| Formula | Method | Remark | Result |
|---|---|---|---|
| Co-for-Hf substitution in a freestanding 1T-phase HfS2 monolayer | rev-vdW-DF2 | a carrier spreads over the cell; its spin or shape changed in this method; a lower bound, as the guest's own compounds aren't counted; not checked against measurements | formation enthalpy of the neutral defect, ΔHf(q = 0), Hf-rich, Co chemical potential set by hcp Co 5.24 eV; formation enthalpy of the neutral defect, ΔHf(q = 0), S-rich, Co chemical potential set by hcp Co 0.52 eV |
| Ta-for-Pt substitution in a freestanding 1T-phase PtSe2 monolayer | r²SCAN+rVV10 | a lower bound, as the guest's own compounds aren't counted; not checked against measurements | formation energy of the neutral defect, Pt-rich, relative to body-centred cubic Ta -0.57 eV; formation energy of the neutral defect, Se-rich, relative to body-centred cubic Ta -1.63 eV |